DFT (r2SCAN) run on TlBiMo2O8 in I222 finished: density-of-states mass of the electrons = 4.01 mₑ, electron mass in the lightest direction = 0.41 mₑ, electrons' distance to the next band at their edge = 0.53 eV, density-of-states mass of the holes = 2.06 mₑ, hole mass in the lightest direction = 0.46 mₑ, holes' distance to the next band at their edge = 0.42 eV
DFT (r2SCAN) run on LuAlGeO5 in Pbam finished: density-of-states mass of the electrons = 0.39 mₑ, electron mass in the lightest direction = 0.35 mₑ, electron mass in the heaviest direction = 0.43 mₑ, electrons' distance to the next band at their edge = 1.09 eV, density-of-states mass of the holes = 7.34 mₑ, hole mass in the lightest direction = 3.73 mₑ
r2SCAN+rVV10 run on Pb2CrS2Br2 in I4/mmm finished: density-of-states mass of the electrons = 0.34 mₑ, electron mass in the lightest direction = 0.29 mₑ, electron mass in the heaviest direction = 0.45 mₑ, electrons' distance to the next band at their edge = 0.45 eV, density-of-states mass of the holes = 2.53 mₑ, hole mass in the lightest direction = 0.77 mₑ
r2SCAN+rVV10 run on TlTaO3 in Pm-3m finished: density-of-states mass of the electrons = 3.486 mₑ, electron mass in the lightest direction = 0.48 mₑ, electron mass in the heaviest direction = 0.48 mₑ, electrons' distance to the next band at their edge = 2.53 eV, density-of-states mass of the holes = 1.343 mₑ, hole mass in the lightest direction = 0.513 mₑ